First-principles data

[SG4] tetragonal Hg2SnGeP4 (I-4): calculated band-gap energy = 0.00 eV